First-principles data

crystal & symmetry & system & functional & remark & result \\
\hline
h-BN & P6₃/mmc, hexagonal & H–vacancy complex (Hᵢ–V_N), at the measured lattice, charge +1, spin 1/2, about Cs symmetry, nucleus: B with 3 N at 1.42 to 1.45 Å, 2.5 Å from the atom with the most spin & DD-PBE0 on HSE06 geometries & this charge is never the stable one & isotropic ¹¹B hyperfine coupling constant 24.2 MHz; dipolar hyperfine coupling T of ¹¹B (A∥ = a_iso + 2T) 1.59 MHz; e²qQ/h for ¹¹B 3.75 MHz; spin density integrated over the atom's Voronoi cell 0.007 electrons \\
low quartz (SiO₂) & - & B at the Si position (BSi), charge +1, spin 1, about C2 symmetry, nucleus: B with 4 O at 1.41 to 1.47 Å, part of the defect, 1.47 Å from the atom with the most spin & HSE06 & a lower, rearranged state exists; HSE06, which gave the structure, may spread the hole too far; in a test radical the isotropic part was over 25% off the all-electron value & isotropic ¹¹B hyperfine coupling constant -18.1 MHz; dipolar hyperfine coupling T of ¹¹B (A∥ = a_iso + 2T) 1.06 MHz \\
diamond cubic Si & Fd-3m, cubic & B–vacancy pair (VSi–BSi), charge 0, spin 1/2, about Cs symmetry, nucleus: B with 3 Si at 2.03 to 2.04 Å, part of the defect, 4.37 Å from the atom with the most spin & DD-PBE0 on HSE06 geometries & - & isotropic ¹¹B hyperfine coupling constant 0.87 MHz; dipolar hyperfine coupling T of ¹¹B (A∥ = a_iso + 2T) 0.78 MHz; e²qQ/h for ¹¹B 3.97 MHz; spin density integrated over the atom's Voronoi cell 0.007 electrons \\
4H-SiC & - & interstitial B atom (Bᵢ), 4H polytype, charge +2, spin 1/2, about C3v symmetry, nucleus: B with 3 C at 1.66 to 1.67 Å and 3 Si at 2.15 Å, part of the defect and with the most spin & r²SCAN on HSE06 geometries & in a test radical the isotropic part was over 25% off the all-electron value & isotropic ¹¹B hyperfine coupling constant 284 MHz; dipolar hyperfine coupling T of ¹¹B (A∥ = a_iso + 2T) 30.1 MHz \\
beta-Si₃N₄ & - & vacancy–B complex (VN–BSi), charge -1, spin 1/2, on the N site with 3 Si at a mean 1.73 Å, about Cs symmetry, nucleus: B with 3 N at 1.47 to 1.50 Å, part of the defect, 3.37 Å from the atom with the most spin & HSE06 & this charge is never the stable one; in a test radical the isotropic part was over 25% off the all-electron value & isotropic ¹¹B hyperfine coupling constant 0.16 MHz; dipolar hyperfine coupling T of ¹¹B (A∥ = a_iso + 2T) 0.77 MHz \\